First-principles data

| Compound | Symmetry | Functional | Result |
|---|---|---|---|
| pyrochlore Lu$_{2}$Ge$_{2}$O$_{7}$ | - | DFT-HSE06 | calculated band-gap energy 5.29 eV |
| Ni4Al3Si | R3 | DFT-r2SCAN | R(450 nm) 52 %; R(550 nm) 51 %; R(633 nm) 44 %; R(650 nm) 44 % |
| orthorhombic Sc$_{6}$NiRh$_{2}$ intermetallic | Fmmm | DFT-r2SCAN | shortest Sc–Ni distance 2.77 Å; shortest Sc–Rh distance 2.77 Å |
| B-type Sm$_{2}$O$_{3}$ | - | DFT-r2SCAN | second-order elastic constant C$_{11}$ 177 GPa; second-order elastic constant C$_{12}$ 129 GPa; second-order elastic constant C$_{13}$ 79.7 GPa; second-order elastic constant C$_{22}$ 256 GPa; second-order elastic constant C$_{23}$ 99.9 GPa; second-order elastic constant C$_{33}$ 281 GPa |